First-principles data

Calculations on gaseous Y(iPr)Cl2⁻ (doublet, anion of: dichloro(isopropyl)yttrium) with ωB97X-D3(BJ) yield a Y-C distance (center to ligand) of 2.325 Å, a Y-Cl distance (center to ligand) of 2.521 Å, a C-Y-Cl angle of 107 degrees and a Cl-Y-Cl angle of 116 degrees.